Simulation summary

## rhombohedral Y4SeS2 (R-3m), (10-11)-oriented surface, 16.6 Å thick film
r2SCAN+D3(BJ) results
work function: 3.4 eV

## La4Sn2O (I4/mmm), (100) surface, 4.8 Å film
DFT (PBEsol) results
work function: 2.8 eV